Computed values

gaseous Sn(NMe2)2, name: bis(dimethylamido)tin / PBE0-D3(BJ)//ωB97X-D3(BJ) (remark: not checked against measurements) / vertical ionization energy 7.20 eV / adiabatic IE 6.96 eV / vertical electron affinity EA_v 0.14 eV / electron affinity (adiabatic) 0.50 eV / negative-ion vertical detachment energy 0.76 eV
amorphous InGaZnO4, H atom (of a hydroxyl; nearest O at 0.992 and 1.58 Å; its O has Zn at 1.93 Å (which has 4 O), Ga at 1.96 Å (6 O)) at interstitial H (charge -1; as a hydroxyl; nearest metals Zn at 2.2 Å, Ga at 2.2 Å, Ga at 2.6 Å, Zn at 2.8 Å and In at 3.1 Å) / r2SCAN (remark: such values missed their lab check, which had only other elements; a learned potential made the glass; metals trap two of the electrons, and in HSE06 such forms are almost never as stable as charge +1; includes a lasting rearrangement of the glass) / ²H QCC (C_Q) 0.203 MHz / EFG tensor asymmetry 0.13
monoclinic HfO2, C_O-F_O pair, charge 0, spin 1/2, on the O site with 4 Hf at a mean 2.20 Å and the O site with 3 Hf at a mean 2.08 Å, about C1 symmetry, nucleus: O with 3 Hf at 2.04 to 2.16 Å, 2.99 Å from the atom with the most spin / r2SCAN on HSE06 geometries (remark: this charge is never the stable one) / ¹⁷O quadrupolar coupling constant CQ -0.59 MHz / local spin population from Voronoi analysis 0.025 electrons
bare W(110) slab, reaction Mo(MeCp)(CO)2(NO) → O* + C8H7MoNO2* (Mo(MeCp)(CO)2(NO) = dicarbonyl(methylcyclopentadienyl)(nitrosyl)molybdenum) at a full inhibitor layer of aniline (bound by aniline → C6H6N* + ½ H2; 2.0 per nm²), less one molecule per cell,, 1.48 nm² cell, gas at 10 Pa / transition-state theory on r2SCAN+rVV10 (remark: not checked against measurements; with estimated vibrations) / log10(r_net / s⁻¹) per site at 150 °C, competing reactions neglected 4.2 / log10(r_net / s⁻¹) per site at 250 °C, competing reactions neglected 4.2 / log10(r_net / s⁻¹) per site at 350 °C, competing reactions neglected 4.1
free-standing (-111) slab of monoclinic (P21/c) ZrO2 with 6 cation layers, bare, doped with 2 Y for Zr and 1 O vacancy per 44 Å² cell, dopants in the second cation layer / r2SCAN+rVV10 (remark: not checked against measurements) / energy to dissolve bixbyite Y2O3 in the host and precipitate monoclinic ZrO2 0.403 eV per Y / vacuum-level step change ΔΔE_vac (doped minus undoped, dopant side minus opposite side) -0.51 eV
polar orthorhombic (Pca21) Hf0.5Zr0.5O2 with Y on 6.25% of the cation sites and compensating vacancies on 1.56% of the O sites, (111) film at -1% biaxial strain, one quasi-random Hf15Zr15Y2O63 cell, lowest unconstrained path found for polarization reversal in 32 formula units / HSE06 on r2SCAN+rVV10 geometries / theoretical Eg (at the transition state) 5.32 eV
step in which adsorbed RhCl(PF3)2 and adsorbed AlH2 react to give adsorbed Rh(PF3)2 and adsorbed AlH2Cl on Al/Rh-terminated RhAl(110) / rev-vdW-DF2 (remark: this method puts whole depositions too far uphill) / reaction energy for separately adsorbed reactants and products -1.43 eV
hydrogenated amorphous silicon carbon nitride (SiCN:H) with 21 at.% H (model composition Si46N32C26H28), reaction Si-C + H2O → Si-OH + H-C of one molecule with one Si-C bond, mean over 3 typical bonds / r2SCAN on r2SCAN+rVV10 geometries (remark: barely checked against measurements; the glass is a bond-switching model; this glass's gap and easiest reactions may be those of defects; probably about 0.2 eV too low, to judge by coupled cluster on molecules; many such bonds gave no path) / energy of the transition state with respect to the separated reactants (free molecule and glass) 1.83 eV
Bi on B's site in free-standing monolayer h-BN / HSE06 (remark: such sites, shapes and spins missed their lab check) / net spin magnetic moment (q = 0) 0.0 μB / nearest-neighbour Bi–N distance in charge state 0 2.09 Å / net Bader charge of Bi in the 0 charge state 1.60 e / net spin magnetic moment (q = -1) 1 μB / nearest-neighbour Bi–N distance in charge state -1 2.15 Å / net Bader charge of Bi in the -1 charge state 1.04 e
the gas-phase dissociative ionization e⁻ + SiHCl → SiCl + H⁺ + 2 e⁻ / r2SCAN-D4//ωB97X-D3(BJ) (remark: not checked against measurements) / thermochemical threshold at 0 K 16.57 eV
W2C (P-31m), cobalt diffusion by exchange with a vacancy, on W's site, paired with a vacancy of W / optB86b-vdW on r2SCAN geometries / Co magnetic moment at the saddle point 0.24 μB
cyclo[CH2CH2CH2CH2CH2CH2CHCH]* on Ir(111) / r2SCAN+rVV10//rev-vdW-DF2 (remark: the same calculation in rev-vdW-DF2 missed its lab check) / surface binding energy of the adsorbate, Eb (negative if bound) -2.03 eV / reaction energy of formation from gaseous CH4 and gaseous H2 5.70 eV
LaRuSi3 (I4mm), r2SCAN structure / LAK + Boltzmann transport with a constant mean free path (remark: not checked against measurements) / transverse orbital magnetoresistance ratio averaged over three axes for field times mean free path of 100 T nm 0.52 % / transverse orbital magnetoresistance ratio averaged over three axes for field times mean free path of 1000 T nm 22 % / orbital Δρ∥/ρ0 averaged over three axes at Bℓ = 100 T·nm 0.13 % / orbital Δρ∥/ρ0 averaged over three axes at Bℓ = 1000 T·nm 4.7 %
β-Ga2O3 (space group C2/m) doped with 1.6×10²¹ cm⁻³ H (2.78% substitution on the O sublattice), periodic array of neutral dopants, site beside 3 Ga (1 of them tetrahedral), at the undoped r2SCAN lattice, site symmetry m, no spin-orbit coupling / LAK on r2SCAN geometries (remark: not checked against measurements; another form is close in energy, and other methods may prefer it) / Fermi level relative to the conduction band minimum in the rigid-band model of the undoped host with the same number of electrons 1.339 eV / electronic density of states at EF from the undoped band structure, rigidly filled with the same number of conduction electrons 2.3e+21 per eV per cm³
bilayer PtSe2 in antiparallel alignment as it slides from the AbC AcB to the AbC BaC configuration, under a vertical pressure of 2 GPa, sites lettered from the bottom, anions in capitals / r2SCAN+rVV10 (remark: not checked against measurements) / cell parameter a (kept at the isolated-layer value) 3.687 Å / change in the electrostatic potential discontinuity, top-side minus bottom-side vacuum -224.4 mV / 2D ferroelectric polarization (half the magnitude of the out-of-plane dipole change per area on switching) 0.993 pC/m / sliding energy barrier 44.47 meV per unit cell / E_barrier/A for interlayer sliding 3.777 meV/Å^2 / τ_max for interlayer sliding 890 MPa
amorphous Si2N2O, one He atom, at one cell's bottleneck, in a ring of 6 Si, 5 N and 1 O atoms, centred 1.97 Å from the nearest atom of the undisturbed glass, closest contact He to O 2.09 Å / PBE0-D3(BJ) on r2SCAN+rVV10 geometries (remark: not checked against measurements; a learned potential made the glass) / activation energy of permeability (peak of the lowest-barrier path across the glass, gas-phase reference) 0.68 eV / energy barrier for diffusion along the easiest path through the glass (highest point minus lowest-energy site) 0.74 eV
MnP-type NiSi(010) / 4 atomic planes of bcc Ta(110) / bcc W(110) junction, listed from the bottom up, matched at 3:11:12 surface cells, strained by up to 0.9%, each crystal's close-packed rows turned from the last one's by 7° then 29° / r2SCAN + Landauer transport (remark: this method missed its lab check on sharp joins of pure metals; an idealized interface; a lower structure may exist) / RA 3.39 fΩ m² / average reflection probability for electrons incident from the lower NiSi 63.4 % / average electron reflection coefficient, incident from the top W 74.7 % / area-normalised Landauer conductance, G/A 0.2036 ×10¹⁵ S/m²
(OH + H)/Ge(100)-(2×1) with one pair on every dimer and all pairs oriented alike along the row, band of the torsion of OH bonded to Ge (the lower in wavenumber of 2 such; one mode per cell) at the reacting site after the step O-H* + Hf(NEtMe)4 → O-Hf(NEtMe)3* + HNEtMe, 1.3 nm² cell / rev-vdW-DF2 (remark: the product may have lower forms) / wave number (harmonic) 347 cm-1
substitutional vanadium at the Mo site with an adjacent H adatom in free-standing monolayer 2H-MoS2 / HSE06 (remark: a hybrid suits the metal reservoir poorly; a lower bound, as the guest's own compounds aren't counted; not checked against measurements) / neutral defect formation energy under Mo-rich conditions (V referenced to bcc V, H to H2 gas) 0.23 eV / neutral defect formation energy under S-rich conditions (V referenced to bcc V, H to H2 gas) -2.69 eV
the reaction Mo((CH3)3CN)2(CH3NCH2)(N(CH3)2)* → Mo((CH3)3CN)2(N(CH3)2)* + CH3NCH2* on Si-terminated hexagonal MoSi2(10-11) / rev-vdW-DF2 (remark: this method missed its lab check; only an estimate, as no saddle converged) / activation barrier relative to the adsorbed reactant 0.81 eV
low quartz (SiO2), Mg_Si-Sn_Si pair, net spin 2 μB at charge +2 and 1 μB at charge +1, in a metastable form at charge +1 / r2SCAN (remark: it has rearranged away from the named sites; the same atoms are lower as another defect; one charge would lose its carrier to a band; such barriers missed their lab check, and real ones can be far lower) / classical hole-capture energy barrier from the crossing of the configuration-coordinate curves, initial charge +1 0.50 eV
Ru–F bond scission in RuF* to give Ru* and F* on I-modified Ru(0001) (5.9 I adatoms per nm²), 1.02 nm² cell / harmonic transition-state theory on r2SCAN+rVV10//rev-vdW-DF2 (remark: the same calculation in rev-vdW-DF2 missed its lab check on clean surfaces' barriers; the barrier may be too high, as the path starts above the reactants' lowest state) / log₁₀ of the forward rate constant kf (s⁻¹) at 200 °C 6.3 / log₁₀ of the forward rate constant kf (s⁻¹) at 300 °C 7.5 / log₁₀ of the forward rate constant kf (s⁻¹) at 400 °C 8.4 / lg(k_rev/s⁻¹) at 300 °C, site-normalised, unit coverages 7.7
the aqueous cleavage of the Si-N bond of Si(OH)3-N(SiH3)2 (a cluster model of silicon nitride) by HF, 3 further explicit waters, etchant at 1 mol/L, associative path / ωB97M-V/C-PCM//B3LYP-D4 (remark: this method missed its lab check; the change with temperature is unreliable; ωB97M-V's Si-N barriers are far below those from measured etch rates) / decadic logarithm of the Eyring–Polanyi rate per bond in s⁻¹ at 80 °C with etchant at 1 mol dm⁻³ -0.1
bare, distorted (100) surface of cubic TaN, surface Ta atom (bonded to 5 N, and to I of the adsorbate; 0.6 Å below the adsorbate-free surface's top heavy atom; one of 2 alike) beside reacted SiH2I2 (split into H2ISi (on Ta) and I (on Ta)), coverage 0.65 per nm² / r2SCAN ΔSCF on r2SCAN+rVV10 geometries (remark: its lab check passed, but had no case like this; the thin slab distorts; the surface is metastable, as it has a lower form; the slab is probably too thin, so it may be 0.4 eV off; its calibration, in a metal, may not carry over; other products may be lower) / Ta 4f7/2 binding energy (referenced to the Fermi level, calibrated to one measured line) 23.88 eV
gas-phase dissociative ionization e⁻ + BMe2(OMe) → BMe2 + OCH3⁺ (rearranged) + 2 e⁻ / PBE0-D3(BJ)//ωB97X-D3(BJ) (remark: not checked against measurements) / thermochemical threshold at 0 K 12.95 eV
Ce-doped m-ZrO2 (P21/c), 6.25 cat% Ce, stress-free, one quasi-random Zr30Ce2O64 cell / PBEsol / direction-averaged clamped-strain static permittivity 21.5 / smallest principal static relative permittivity, strain-clamped 17.9 / intermediate principal static κ at fixed strain 22.2 / greatest principal value of the static relative permittivity tensor at zero strain change 24.3
reaction TiBr4(g) + 3/2 SiH3Cl(g) → TiSi(s) + 1/2 SiHCl3(g) + 4 HBr(g) / optB88-vdW//rev-vdW-DF2 (remark: this method missed its lab check, putting depositions too far uphill) / reaction energy (electronic) 3.50 eV / reaction free energy ΔG(T = 200 °C, pi = 1 bar for each gas) 2.30 eV / reaction free energy ΔG(T = 300 °C, pi = 1 bar for each gas) 2.08 eV / reaction free energy ΔG(T = 400 °C, pi = 1 bar for each gas) 1.85 eV
a-Al2O3 (7.2 F/nm²), surface Al atom (bonded to F and 4 O, and to O of the adsorbate; 1.7 Å below the adsorbate-free surface's top heavy atom) beside intact adsorbed iPrOH, coverage 0.90 per nm² / r2SCAN+rVV10 (remark: one small patch, and a learned potential made the glass; the surface is metastable, as it has a lower form) / d(Al–F) 1.82 Å / smallest bond length d(Al–O) 1.84 Å / longest Al–O bond length 2.12 Å / r(Al_surf–O_ads) 1.90 Å
Ta(110) under 1.5% of biaxial tension / RPBE / workfunction 4.60 eV
the aqueous cleavage of the Si-Ge bond of Si(SiH3)2(OH)-GeH3 (a cluster model of SiGe) by F⁻, 3 further explicit waters, etchant at 1 mol/L, associative path / ωB97M-V/SMD//B3LYP-D4 (remark: this method missed its lab check; no saddle was found, so a constrained structure stands in for it) / ΔE(TS2, Si–Ge cleavage) relative to separated reactants -6.3 kJ mol⁻¹
gas-phase electron-impact dissociative ionization Ru(CO)3(N2) + e⁻ → N2⁺ + Ru(CO)3 + 2e⁻ / r2SCAN-D4//ωB97X-D3(BJ) (remark: not checked against measurements) / thermochemical threshold at 0 K 16.56 eV
cubic Sc2O3 (Ia-3) / RPBE//rev-vdW-DF2 (remark: not checked against measurements) / ΔEf -3.35 eV per atom [experiment: formation enthalpy = -1906.7 kJ/mol (298 K)]